Simulation summary

Calculations on an In atom (bonded to 4 O; to 5 O without the defect; 2.23 Å from the defect) at an O vacancy (charge +2; the missing O was bonded to 1 In and 3 Zn; nearest metals In at 2.2 Å, Zn at 2.3 Å, Zn at 2.4 Å, Zn at 2.5 Å and Ga at 3.6 Å) in amorphous InGaZnO4 of low density (5.24 g/cm³) with HSE06 on r2SCAN geometries (remark: such values missed their lab check, which had only other elements; a learned potential made the glass; includes a lasting rearrangement of the glass) yield a quadrupole coupling constant C_Q of ¹¹⁵In of 188 MHz.
Calculations on an In atom (bonded to 4 O; 3.66 Å from the defect) at interstitial H (charge -1; as H on metal; nearest metals Zn at 1.7 Å, Ga at 1.8 Å, In at 2.6 Å, Ga at 3.2 Å and Zn at 3.2 Å) in a-InGaZnO (In:Ga:Zn = 3:1:2) with HSE06 on r2SCAN geometries (remark: such values missed their lab check, which had only other elements; a learned potential made the glass; usually not the lowest form at this charge) yield a quadrupole coupling constant C_Q of ¹¹⁵In of 124 MHz.
Calculations on an In atom (with a share of the trapped electrons; neighbours O at 2.10, 2.20, 2.23 and 2.45 Å; nearest metal In at 2.93 Å; 1.74 Å from the defect) at an O vacancy holding one H (charge -1; as H on metal; the missing O was bonded to 3 In; nearest metals In at 1.7 Å, In at 1.9 Å, In at 2.4 Å, Ga at 3.4 Å and In at 3.4 Å) in amorphous In-Ga oxide (In:Ga = 1:1) with LAK on r2SCAN geometries (remark: such values missed their lab check, which had only other elements; a learned potential made the glass; metals trap two of the electrons, and in HSE06 such forms are almost never as stable as charge +1) yield a quadrupole coupling constant C_Q of ¹¹⁵In of 303 MHz and an electric field gradient asymmetry parameter of 0.04.
Calculations on an In atom (bonded to 6 O; 3.58 Å from the defect) at an O vacancy (charge 0; the missing O was bonded to 3 In and 1 Zn; nearest metals In at 1.8 Å, Zn at 2.4 Å, In at 2.6 Å, In at 2.7 Å and In at 3.0 Å) in indium zinc oxide (amorphous, 5 In per 1 Zn) with r2SCAN meta-GGA (remark: such values missed their lab check, which had only other elements; a learned potential made the glass; it may ionize in a larger cell) yield a quadrupole coupling constant C_Q of ¹¹⁵In of -182 MHz and an electric field gradient asymmetry parameter of 0.82.
With HSE06 on r2SCAN geometries, we obtain for an In atom (bonded to 6 O at 2.17 to 2.49 Å) in amorphous In-Ga-Zn oxide (In:Ga:Zn = 5:1:3) (defect-free, quenched sample 2) (remark: such values missed their lab check, which had only other elements; a learned potential made the glass) a quadrupole coupling constant C_Q of ¹¹⁵In of 219 MHz.
With r2SCAN with semicore states, we obtain for an In atom (bonded to 6 O at 2.11 to 2.62 Å) in a-InGaZnO (In:Ga:Zn = 2:1:1) (quenched structure 6, no defects) (remark: such values missed their lab check, which had only other elements; a learned potential made the glass) a quadrupole coupling constant C_Q of ¹¹⁵In of 357 MHz.
Calculations on an In atom (bonded to 4 O; 3.46 Å from the defect) at an O vacancy holding one H (charge +1; as H on metal; the missing O was bonded to 1 In, 1 Ga and 1 Zn; nearest metals Ga at 1.8 Å, Zn at 1.9 Å, In at 2.2 Å, In at 3.5 Å and Ga at 3.5 Å) in a-InGaZnO (In:Ga:Zn = 2:1:2) with HSE06 on r2SCAN geometries (remark: such values missed their lab check, which had only other elements; a learned potential made the glass) yield a quadrupole coupling constant C_Q of ¹¹⁵In of 341 MHz.
With LAK on r2SCAN geometries, we obtain for an In atom (bonded to 5 O at 2.04 to 2.42 Å) in amorphous In-Ga-Zn oxide (In:Ga:Zn = 2:2:1) (defect-free, quenched sample 5) (remark: such values missed their lab check, which had only other elements; a learned potential made the glass) a quadrupole coupling constant C_Q of ¹¹⁵In of -338 MHz.
With r2SCAN meta-GGA, we obtain for an In atom (bonded to 6 O at 2.10 to 2.25 Å) in indium gallium oxide (amorphous, 2 In per 1 Ga) (quenched structure 2, no defects) (remark: such values missed their lab check, which had only other elements; a learned potential made the glass) a quadrupole coupling constant C_Q of ¹¹⁵In of 143 MHz and an electric field gradient asymmetry parameter of 0.71.
With HSE06 on r2SCAN geometries, we obtain for an In atom (with a share of the trapped electrons; neighbours O at 2.10, 2.27 and 2.35 Å; H at 2.28 Å; nearest metal In at 2.92 Å; 1.86 Å from the defect) at an O vacancy holding one H (charge -1; as H on metal; the missing O was bonded to 4 In; nearest metals In at 1.9 Å, In at 2.1 Å, In at 2.3 Å, In at 2.6 Å and Zn at 3.1 Å) in amorphous In-Zn oxide (In:Zn = 1:1) (remark: such values missed their lab check, which had only other elements; a learned potential made the glass; it may ionize in a larger cell; metals trap two of the electrons, and in HSE06 such forms are almost never as stable as charge +1) a quadrupole coupling constant C_Q of ¹¹⁵In of -378 MHz and an electric field gradient asymmetry parameter of 0.83.
Calculations on an In atom (neighbours O at 2.05, 2.06, 2.16, 2.25, 2.37 and 2.51 Å; nearest metal Zn at 3.24 Å; 2.63 Å from the defect) at interstitial H (charge +1; as a hydroxyl; nearest metals Ga at 2.5 Å, In at 2.5 Å, In at 2.6 Å, Ga at 2.7 Å and In at 2.8 Å) in amorphous In-Ga-Zn oxide (In:Ga:Zn = 4:2:3) with HSE06 on r2SCAN geometries (remark: such values missed their lab check, which had only other elements; a learned potential made the glass) yield a quadrupole coupling constant C_Q of ¹¹⁵In of -366 MHz and an electric field gradient asymmetry parameter of 0.71.
With HSE06 on r2SCAN geometries, we obtain for an In atom (bonded to 6 O; 3.93 Å from the defect) at an O vacancy (charge +2; the missing O was bonded to 4 In; nearest metals In at 2.3 Å, In at 2.3 Å, In at 2.5 Å, In at 2.6 Å and Ga at 3.7 Å) in amorphous In-Ga-Zn oxide (In:Ga:Zn = 4:1:1) (remark: such values missed their lab check, which had only other elements; a learned potential made the glass) a quadrupole coupling constant C_Q of ¹¹⁵In of 304 MHz.